Calculated properties

transition-state theory on rev-vdW-DF2//r²SCAN+rVV10 run on amorphous SiO2 with 4.1 OH per nm², GaCl3 adsorbed on a full inhibitor layer of (dimethylamino)trimethylsilane (bound by SiMe3(NMe2) + H* → SiC3H9* + C2H7N; 2.8 per nm²), less one molecule per cell,, 1.45 nm² cell (remark: not checked against measurements; one patch of a glass that a learned potential made; the slab has a lower form; with estimated vibrations) finished: Arrhenius parameter E_a of molecular desorption at 250 °C = 0.89 eV, log10 of the molecular desorption rate constant in s⁻¹ at 150 °C = 7.3, log10 of the molecular desorption rate constant in s⁻¹ at 250 °C = 9.3, log10 of the molecular desorption rate constant in s⁻¹ at 350 °C = 10.7
optB88-vdW//r²SCAN+rVV10 run on amorphous MoO3 with 4.1 OH per nm² (a model of molybdenum's native oxide), reaction O-H* + MoO2Cl2 → O-MoO2Cl* + HCl at a full inhibitor layer of ethanol (bound by EtOH + OH* → C2H5O* + H2O; 3.4 per nm²), 1.46 nm² cell (remark: not checked against measurements; from a constrained structure, not a true saddle; one patch of a glass that a learned potential made) finished: transition-state energy referenced to the reactants at infinite separation = 0.02 eV, reaction barrier from the adsorbed state = 0.88 eV, increase in TS energy caused by the inhibitor, relative to the uninhibited surface, each at its best site = 0.03 eV
optB88-vdW//r²SCAN+rVV10 run on Si(100)-(2×1), with one H on each dimer atom, bis(cyclopentadienyl)nickel adsorbed, 1.18 nm² cell (remark: not checked against measurements) finished: non-dissociative adsorption energy (negative if bound) = -0.65 eV
transition-state theory on optB88-vdW//r²SCAN+rVV10 run on clean Ru(0001) surface, tricarbonyl(trimethylenemethane)ruthenium adsorbed on a full inhibitor layer of butyltrihydroxysilane (bound by Si(nBu)(OH)3 → SiC4H11O3* + ½ H2; 5.1 per nm²), supercell area 1.57 nm², p_gas = 10 Pa (remark: not checked against measurements; with estimated vibrations) finished: base-10 logarithm of the equilibrium fractional coverage of the intact adsorbate at 250 °C, without reactions = -9.3
transition-state theory on r²SCAN+rVV10 run on clean W(110) surface, reaction MoCp2H2 → C10H11Mo* + H* (by C-H scission; MoCp2H2 = bis(cyclopentadienyl)dihydridomolybdenum) at a full inhibitor layer of acetylacetone (enol) (bound by Hacac → C5H7O2* + ½ H2; 2.7 per nm²), supercell area 1.48 nm², p_gas = 10 Pa (remark: not checked against measurements; the inhibitors move aside, over an unknown barrier; with estimated vibrations) finished: base-10 logarithm of the unimolecular rate constant from the adsorbed state in s⁻¹ at 250 °C = -10.1, log10(k_−1/s⁻¹) for the reverse step at 250 °C = 6.6, log10 of the reactive sticking coefficient at 250 °C = -22.7
transition-state theory on HSE06-D3(BJ)//r²SCAN+rVV10 run on a-HfO2 (6.7 OH/nm²), reaction [C8H17O3P]* + HfCl4 → Cl* + [C8H17O3P]HfCl3* at a full inhibitor layer of octylphosphonic acid (bound by OctPO3H2 + OH* → PC8H17O3* + H* + H2O; 5.0 per nm²), supercell area 1.19 nm², p_gas = 10 Pa (remark: not checked against measurements; one patch of a glass that a learned potential made; the product can fall back, so it assumes a further step that takes 1 s; the reference layer relaxed to a lower form; the top may be a constrained point on the way into the layer; with estimated vibrations) finished: log₁₀ of the net reaction rate per surface site (s⁻¹) at 150 °C, side reactions ignored = -19.9, log₁₀ of the net reaction rate per surface site (s⁻¹) at 250 °C, side reactions ignored = -18.8, log₁₀ of the net reaction rate per surface site (s⁻¹) at 350 °C, side reactions ignored = -18.1
transition-state theory on rev-vdW-DF2//r²SCAN+rVV10 run on bare Co(0001), H2 adsorbed on a full inhibitor layer of acetic acid (bound by AcOH → C2H3O2* + ½ H2; 6.8 per nm²), 1.47 nm² cell, gas at 10 Pa (remark: r2SCAN+rVV10 missed its lab check on layers' densities and losses; includes a rearrangement of the surface) finished: base-10 logarithm of the equilibrium fractional coverage of the intact adsorbate at 250 °C, without reactions = -11.9
transition-state theory on optB88-vdW//r²SCAN+rVV10 run on clean Mo(110) surface, reaction Al(iBu)3 → Al(iBu)2* + iBu* (Al(iBu)3 = triisobutylaluminium) at a full inhibitor layer of aniline (bound by aniline → C6H6N* + ½ H2; 2.6 per nm²), supercell area 1.54 nm², p_gas = 10 Pa (remark: not checked against measurements; from a constrained structure, not a true saddle; with estimated vibrations) finished: base-10 logarithm of the unimolecular rate constant from the adsorbed state in s⁻¹ at 250 °C = -26.0